1. Al4AsPSb2 [I-4]: MACE-MPA-0 (machine-learned potential) (remark: without LO-TO splitting) highest zone-center phonon 370 cm⁻¹
2. TaRe [Cmmm], +0.5% uniaxial strain along [010]: PET-OMat-S (machine-learned potential) (remark: without LO-TO splitting) highest zone-center phonon 195 cm⁻¹